{"compound": "rhodium aluminide", "space_group": "Pm-3m", "system": "one Br atom captured by the Al monovacancy, Br coordinated by 8 Rh and 6 Al", "method": "DFT (r2SCAN)", "remark": "not checked against measurements; the small cell strains the interstitial, raising its energy", "interstitial Br–vacancy binding energy without zero-point correction (positive = attractive) [eV]": 5.74, "interstitial Br–vacancy binding energy including zero-point energy (positive = attractive) [eV]": 5.76}
{"compound": "tungsten carbide", "space_group": "P-6m2", "system": "one Br atom captured by the W monovacancy, Br coordinated by 6 C and 2 W", "method": "r2SCAN+rVV10 on rescaled r2SCAN geometries", "remark": "not checked against measurements; the small cell strains the interstitial, raising its energy", "interstitial Br–vacancy binding energy without zero-point correction (positive = attractive) [eV]": 7.95, "Br–vacancy binding energy (relative to interstitial Br, positive for attraction, with r2SCAN ZPE correction) [eV]": 7.99}